Computed values

formula & space group & case & functional & result \\
\hline
Cl6 Ir1 Li2 Na1 & R3, rhombohedral & 193Ir Mössbauer effect & r2SCAN & iridium isomer shift referenced to metallic iridium -2.11 mm/s \\
Pd6 Sb2 Se1 & P$\bar{6}$2m, hexagonal & - & r2SCAN & enthalpy of formation -0.32 eV per atom \\